| formula | space group | system | method | remark | electron affinity [eV] | lab value |
|---|---|---|---|---|---|---|
| ZnSnAsSb (11-20) surface | R3m | film 8.5 angstroms in thickness | PW91 | - | 4.3 | - |
| MgZnSe2 (10-10) surface | P6_3mc | film 3.6 angstroms in thickness | DFT-PBE | - | 3.5 | - |
| fluorite CeO2 (111) surface | - | film 12.5 angstroms in thickness | DFT-PBE | - | 4.5 | CeO2 (Fm-3m): electron affinity = 4 eV (from conduction band minimum versus vacuum) |
| SnSi2Ge3 (11-20) surface | P3m1 | H-terminated 4.0 Å slab | DFT-r2SCAN | - | 2.8 | - |
| Al2AsSb (11-20) surface | P3m1 | film 6.3 angstroms in thickness | DFT-PBEsol | - | 4.6 | - |
| Ta2O5 (010) surface | Cmmm | film 6.5 angstroms in thickness | DFT-PBEsol | - | 3.8 | Ta2O5 (phase not stated): electron affinity = 3.3 eV |
| Ca2SrPBi | - | (110) film, ca. 9 Å thick, in the ordered crystal's own setting, outermost Bi sites occupied by Sb | DFT-HSE06 | - | 3.0 | - |
| Se2SiO6 (010) surface | P2_1/c | film 6.5 angstroms in thickness | rSCAN | - | 4.5 | - |
| Pb2SSe (11-20) surface | R-3m | film 8.5 angstroms in thickness | DFT-PBEsol | - | 3.5 | - |
| BAs | P3m1 | sheet, 1 monolayer | HSE06@PBE | - | 3.9 | - |
| BaSeS (010) surface | Cc | film 9.6 angstroms in thickness | HSE06@PBE | - | 2.6 | - |
| Si5C | I-4m2 | (100) surface, 3.6 Å film, hydrogen-capped | DFT-PBEsol | - | 3.5 | - |
| GeSiO4 (110) surface | C222_1 | film 15.0 angstroms in thickness | DFT-PBE | - | 4.5 | - |
| CsKF2 (110) surface | P4/mmm | film 5.8 angstroms in thickness | DFT-PBE | - | 0.8 | - |
| GaNbS2Se2 | Pm | sheet, 1 layer | DFT-PBE | doubtful | 5.3 | - |
| LiGaGe-type LiZnSb (10-10) surface | - | film 7.7 angstroms in thickness | DFT-PBE | - | 3.8 | - |
| InP | - | (110) film, approx. thickness 8 Å, N instead of the outermost P | HSE06@PBE | - | 5.1 | - |
| HgZn2SeTe2 (11-20) surface | P3m1 | film 4.3 angstroms in thickness | DFT-PBE | - | 3.0 | - |
| Al4P3As (11-20) surface | R3m | film 3.9 angstroms in thickness | DFT-PBE | - | 3.7 | - |
| HfSSe | P3m1 | sheet, 5-layer slab | DFT-PBE | - | 5.2 | - |
| ZnAs | Pbca | (001) surface, 11.5 Å film | DFT-r2SCAN | - | 4.1 | - |
| zinc-blende GaAs | F-43m | (110) surface, 6.0 Å film | PBE+D3(BJ) | - | 4.7 | electron affinity = 4.07 eV (single crystal, (110) face, photoelectric threshold minus gap) |
| Al5PAs3Sb (010) surface | Cm | film 4.1 angstroms in thickness | DFT-r2SCAN | - | 3.6 | - |
| KCaCO3F (11-20) surface | P-6m2 | film 12.9 angstroms in thickness | DFT (LDA) | - | 2.2 | - |